Simulation summary

According to r²SCAN+rVV10, Im-3m Ta(110) on R-3m SrSn2As2(0001) has a work of separation of 1.58 J/m², a shortest distance across of 2.76 Å and a contact potential of 1.16 eV. At the r²SCAN+rVV10 level, a film of Nb2GaC(0001) on 4H SiC(0001)A (remark: this method failed a lab check: work of separation) shows a work of separation of 5.34 J/m².